1. V_O with NH added, near the amorphous SiO₂/amorphous InGaZnO₄ interface, at a depth of 1.3 Å in amorphous InGaZnO₄ from interface 1: r²SCAN (remark: one site in one model; one charge is only metastable; the glass itself may hold the carrier; the passivant doesn't stay bonded at the defect; includes a wider rearrangement of the stack; an unsure charge correction; the same calculation in HSE06 missed its lab check) thermodynamic charge-state transition energy (+4/+3) measured from the valence band top of amorphous InGaZnO₄ -0.60 eV
2. O interstitial near the amorphous HfO₂/amorphous InGaZnO₄ interface, z = 1.4 Å into a-InGaZnO₄ (z = 0 at interface 1), nearest bonded atoms 1 O at q = +2, 1 Ga and 3 Zn at q = -2: HSE06 (remark: one site in one model; a metastable level; the glass itself may hold the carrier; the defect moves or rebonds away from this site; this method missed its lab check) thermodynamic charge-state transition energy (+1/0) measured from the valence band top of amorphous InGaZnO₄ 0.88 eV, depth of the (+1/0) defect level below the conduction band edge of amorphous InGaZnO₄ 1.75 eV, thermodynamic charge-state transition energy (+1/0) measured from the valence band top of amorphous HfO₂ 0.62 eV, depth of the (+1/0) defect level below the conduction band edge of amorphous HfO₂ 4.94 eV
3. O interstitial near the amorphous Al₂O₃/amorphous InGaZnO₄ interface, 3.9 Å into the amorphous InGaZnO4 from interface 1, bonded to 1 Ga + 2 O at charge +2, bonded to 1 Ga + 2 In at charge -2: HSE06 (remark: one site in one model; its depth differs with its charge; this method missed its lab check) thermodynamic charge-state transition energy (+1/0) measured from the valence band top of amorphous InGaZnO₄ 1.26 eV, depth of the (+1/0) defect level below the conduction band edge of amorphous InGaZnO₄ 1.36 eV, thermodynamic charge-state transition energy (+1/0) measured from the valence band top of amorphous Al₂O₃ 0.84 eV, depth of the (+1/0) defect level below the conduction band edge of amorphous Al₂O₃ 4.60 eV